Computed values

DFT (PBEsol) predicts that Ru2Co in P6_3/mmc has a bulk resistivity × MFP, directional mean of 5.313 10⁻¹⁶ Ω m², an in-plane ρλ product of 5.304 10⁻¹⁶ Ω m² and a ρλ along the c-axis of 5.331 10⁻¹⁶ Ω m². DFT (PBE) predicts that VAu4 in I4/m (remark: not the ground state) has a bulk resistivity × MFP, directional mean of 15.70 10⁻¹⁶ Ω m², an in-plane ρλ product of 16.27 10⁻¹⁶ Ω m² and a ρλ along the c-axis of 14.67 10⁻¹⁶ Ω m². DFT (PBE) gives TiZrC2 in P4/mmm a bulk resistivity × MFP, directional mean of 26.52 10⁻¹⁶ Ω m², an in-plane ρλ product of 27.10 10⁻¹⁶ Ω m², a ρλ along the c-axis of 25.42 10⁻¹⁶ Ω m², a ν (Hill average) of 0.208, a polycrystalline longitudinal elastic wave velocity vl of 8.817 km/s and a shear sound speed (polycrystalline) of 5.353 km/s. DFT (PBE) predicts that Co2RhAl3 in P4/mmm has a bulk resistivity × MFP, directional mean of 18.27 10⁻¹⁶ Ω m², an in-plane ρλ product of 15.25 10⁻¹⁶ Ω m² and a ρλ along the c-axis of 30.29 10⁻¹⁶ Ω m².